potassium hexafluorochromate(IV) (P63mc) by r2SCAN+U => volume 14.4 Å³/atom
Sc3Pd2Au3 (P-62m) by r2SCAN => volume 18.3 Å³/atom
Cu6FeGeS8 (F-43m) by r2SCAN => volume 17.8 Å³/atom
KNa2SmI6 (R3) by r2SCAN+rVV10 => volume 40.9 Å³/atom